DFT results

Within r2SCAN meta-GGA, Sc-site Au in ScAl (Pm-3m, cubic) is found to have a Bader charge on Au of -2.16 e, a local magnetic moment on Au of 0 μ_B, a relaxation volume ΔV_rel of -4.6 Å^3, a minimum Au-Al distance of 2.76 angstrom and a minimum Au-Sc distance of 3.34 angstrom.